According to PBEsol, the (110) face of triclinic Hg1 In6 Te4 (space group #2) (d_slab = 12.1 Å) has a work function of 4.4 eV.
At the LDA level, the (110) face of monoclinic Fe3 Ni7 (space group #12) (d_slab = 13.4 Å) shows a work function of 4.7 eV.